Computed values

formula & symmetry & case & theory & remark & result \\
\hline
cubic YCu$_6$O$_8$Cl & Fm-3m, #225 & neutral Y self-interstitial, vs. pure elements, 32 atoms/cell & vdW-DF2 & doubtful: it includes the strain energy of another functional's geometry & formation energy E$_f$ -3.80 eV \\
tetragonal Sc$_2$Pt$_9$Zn & P4/mmm, #123 & neutral missing Sc atom, 24 atoms per supercell & r²SCAN & - & avg. 1NN radial relaxation around the defect (+ outward, − inward) -0.046 angstrom; largest host-atom relaxation distance 0.115 angstrom \\
monoclinic Cu$_7$Al$_3$ & C2/m, #12 & (110) face, d$_{slab}$ = 7.1 Å & HSE06 & doubtful: it includes the strain energy of another functional's geometry & E$_{surf}$ 1.46 J/m^2 \\
tetragonal Ta$_2$Ru$_3$Al & P4/mmm, #123 & (101) face, d$_{slab}$ = 11.8 Å & TM & - & DOS within ~0.2 eV of E$_F$ 0.562 states/eV per atom \\